Crystal & Space group & Case & Theory & Result \\
\hline
K$_3$AuSn$_4$ & Pmmn, orthorhombic & pressure: 1 GPa & PBEsol & cell volume per atom 33.4 Å^3/atom \\
Pb$_2$Hg$_2$STe$_3$ & P3m1, trigonal & cell parameters taken from Cd$_2$Hg$_2$STe$_3$ & r2SCAN & average nearest-neighbour interatomic distance 2.768 Å; avg. NN distance at the Pb site (4 neighbors) 2.951 Å \\
TaW$_6$Mo & P4/mmm, tetragonal & - & PBEsol+DMFT & highest long-lived on-site d-electron moment in the paramagnetic (PM) phase 0.046 Bohr magnetons; largest instantaneous d-electron local moment 1.711 Bohr magnetons; m*/m$_{band}$ 1.011 \\
La$_2$Au$_6$Tl & P$\bar{3}$m1, trigonal & cell parameters taken from La$_2$Au$_6$Al & PBEsol & near-Fermi-level density of states (DOS, window half-width ≈ 0.2 eV) 0.434 states/eV per atom \\